Computed values

- Ta2Cr2C3 (R-3m, No. 166), (10-17) surface: r²SCAN surface energy σ 1.76 J m-2
- Ca3MgTe4 (Cmmm, No. 65): HSE calculated direct gap Eg^dir 2.45 eV, calculated band-gap energy (incl. SOC) 1.92 eV
- MgP2 (Pna21, No. 33): AFQMC on cohesion (against r²SCAN) change in cohesive energy on going from DFT to auxiliary-field QMC 0.02 eV atom⁻¹
- BaAuO2 (C2/m, No. 12): AFQMC on cohesion (with the RPA's size correction) auxiliary-field QMC cohesive energy E_coh 4.33 eV atom⁻¹, relative correlation contribution to the cohesive energy 52.7 %
- Y3SiTe2 (Immm): r²SCAN+rVV10 modulus of rigidity 42 GPa, elastic modulus 105 GPa
- Ta3GaN (Cmcm, No. 63): r²SCAN bulk modulus 247 GPa
- half-Heusler LiMgSb: HSE calculated band gap 1.44 eV
- Fe5Ni7 (P4/mmm, No. 123), double counting: fixed, bands: pbesol, kelvin: 600: PBEsol+DMFT at 600 K with a fixed double counting, paramagnetic DMFT spectral gap in the paramagnetic state 0.0 eV, DMFT long-time local moment along one axis in the paramagnetic state, maximum over sites 2.47 μ_B, largest equal-time local moment ⟨m_z²⟩^(1/2) from dynamical mean-field theory (DMFT) 2.71 μ_B